compound; space group; theory; enthalpy of formation [eV per atom]
Yb3TlN; Pm-3m; DFT-r2SCAN; -0.95